| Crystal | Symmetry | System | Theory | Remark | Result |
|---|---|---|---|---|---|
| HfO2 | Pca21 | Si on Hf's site, charge -1, spin 1/2, about C1 symmetry, nucleus: O with 3 Hf at 2.07 to 2.19 Å, 2.55 Å from the atom with the most spin | r²SCAN on HSE06 geometries | the electron may be partly the host's own; in a test radical the isotropic part was over 25% off the all-electron value | isotropic part of the ¹⁷O hyperfine tensor -27.8 MHz; oxygen-17 anisotropic hyperfine constant b, defined by A∥ = a + 2b -3.52 MHz |
| α-quartz SiO2 | P3221 | Ga on Si's site next to N on O's site, charge 0, spin 1, about C1 symmetry, nucleus: O with 2 Si at 1.59 to 1.62 Å, 2.67 Å from the atom with the most spin | DFT-HSE06 | - | isotropic part of the ¹⁷O hyperfine tensor -0.83 MHz; oxygen-17 anisotropic hyperfine constant b, defined by A∥ = a + 2b -3.12 MHz; electric quadrupole interaction constant eQV_zz/h of O-17 -5.24 MHz; electric field gradient asymmetry parameter 0.34; local spin population from Voronoi analysis 0.037 electrons; atomic s spin population ρ<sub>s</sub> (PAW sphere) 0.001 electrons |